Q: What does r²SCAN give for Li3GdP2 (P-3m1) (at T = 600 K)?
A: The frequency ω at which the normalized cumulative κL reaches 50% is 56 cm^-1 and the frequency ω at which the normalized cumulative κL reaches 90% is 220 cm^-1.

Q: What does r²SCAN give for MgZnSeS (P3m1)?
A: The position of the strongest Raman peak is 73 cm^-1, the strongest Raman peak area as % of total spectral area is 72, the scattering efficiency of the most intense Raman band is 51 ×10⁻⁹ per cm per sr, the Raman efficiency (total) is 71 ×10⁻⁹ per cm per sr and the average electronic dielectric constant is 4.92.